Computed values

1. monoclinic Pd₅NiC₂ in C2: r2SCAN mean Ni–neighbor distance (2 nearest neighbors) 1.861 Å, mean Pd–neighbor distance (2 nearest neighbors) 2.068 Å